| crystal | space group | system | theory | remark | result |
|---|---|---|---|---|---|
| pristine tantalum (110) substrate | - | F atom (bonded to 3 Ta of the surface; one of 2 alike) of reacted WF6 (split into F4W (on Ta) and 2 × F (on Ta)), coverage 0.81 × 10¹⁴ cm⁻² | RPBE ΔSCF on r2SCAN+rVV10 geometries | not checked against measurements; other products may be lower | F 1s BE shift (after adding the work function of the surface without adsorbates, reference: F attached to W in WF6 vapor) -3.13 eV |
| clean C54 TiSi2(001) surface | - | F atom (in CF; bonded to C) of reacted CF2 (split into CF (on Si and Ti) and F (on Ti)), coverage 0.64 × 10¹⁴ cm⁻² | PBEsol ΔSCF on r2SCAN+rVV10 geometries | not checked against measurements; the thin slab distorts; the surface is metastable, as it has a lower form; other products may be lower | F 1s BE shift (after adding the work function of the surface without adsorbates, reference: F attached to C in CF2 vapor) -6.20 eV |
| aminated monoclinic HfO2(001), with 3.8 bridging NH2 and 3.8 bridging OH per nm² | - | F atom (bonded to Hf of the surface; accepting an H bond from N; one of 2 alike) of reacted XeF2 (split into Xe (with no bond to the surface) and 2 × F (on Hf)), coverage 0.95 per nm² | PBEsol ΔSCF on r2SCAN+rVV10 geometries | not checked against measurements; the surface is metastable, as it has a lower form; other products may be lower | F 1s XPS chemical shift referenced to the F atom bonded to Xe in the free XeF2 molecule -3.64 eV |
| hexagonal La2O3 | P-3m1 | Al on La's site next to F on O's site, charge +1, on the O site with 6 La at 2.73 Å, atom: F with 5 La at 2.56 to 2.88 Å and 6 O at 2.95 to 3.21 Å, part of the defect | r2SCAN ΔSCF | such values missed their lab check, which had only other elements | F 1s core-level binding energy shift relative to substitutional F on the O site in charge state +1 -0.35 eV; initial-state term of ΔEB(F 1s) (reference: F on the O site, defect charge +1) -0.39 eV; F 1s XPS shift due to final-state effects (referenced to fluorine substituting for oxygen in the +1 charge state) 0.04 eV |
| cubic scandium sesquioxide | Ia-3 | F at the O position neighboring Zr at the Sc position, charge 0, on the Sc site with 6 O at 2.08 to 2.16 Å, atom: F with 3 Sc at 2.14 to 2.27 Å, 1 Zr at 2.64 Å and 4 O at 2.66 to 2.76 Å, part of the defect | PBEsol ΔSCF on r2SCAN geometries | such values missed their lab check, which had only other elements | F 1s core-level binding energy shift relative to substitutional F on the O site in charge state +1 -0.65 eV |
| bare MgO(100) | - | F atom (bonded to C; F-C 1.37 Å; one of 3 alike) of intact adsorbed hexafluoroacetylacetone (enol), coverage 0.71 per nm² | r2SCAN ΔSCF on r2SCAN+rVV10 geometries | not checked against measurements; at best metastable, as a reacted form is lower; a bond of the surface opens | F 1s binding energy shift with respect to F bonded to C in Hhfac vapor, average of 3 like atoms -2.35 eV; initial-state part of the F 1s shift (relative to F bonded to C in gaseous Hhfac, a mean over 3 such atoms) -1.20 eV; final-state (screening) part of the F 1s shift (relative to F bonded to C in gaseous Hhfac, a mean over 3 such atoms) -1.15 eV |
| clean β-Si3N4(0001) surface | - | F atom (bonded to C; F-C 1.39 Å; one of 3 alike) of intact adsorbed hexafluorobutadiene, coverage 0.67 × 10¹⁴ cm⁻² | r2SCAN ΔSCF on r2SCAN+rVV10 geometries | not checked against measurements; the surface is metastable, as it has a lower form; at best metastable, as a reacted form is lower | F 1s core-electron binding-energy shift relative to molecular C4F6 in the gas phase, F bound to C, mean over 3 atoms -2.31 eV; initial-state term of the F 1s core-level binding-energy shift relative to F with an C neighbour in gaseous C4F6, averaged over 3 such atoms -0.90 eV; CLS_FS of F 1s with respect to F bonded to C in gaseous C4F6, a mean over 3 such atoms -1.41 eV |
| bare NiAl(110) surface | - | F atom (in C4F4; bonded to C; F-C 1.37 Å; one of 2 alike) of reacted hexafluorobutadiene (split into 2 × F (on Al) and C4F4 (on Al and Ni)), coverage 1.08 × 10¹⁴ cm⁻² | RPBE ΔSCF on r2SCAN+rVV10 geometries | not checked against measurements; other products may be lower | core-level F 1s binding-energy shift (relative to F bonded to C in gaseous C4F6, a weighted mean over 6 such atoms, after adding the adsorbate-free surface's work function) -3.81 eV |